{"compound": "TiIn2N3", "space_group": "Cmmm, no. 65", "method": "DFT (PBEsol)", "atomic volume [Å³/atom]": 11.7}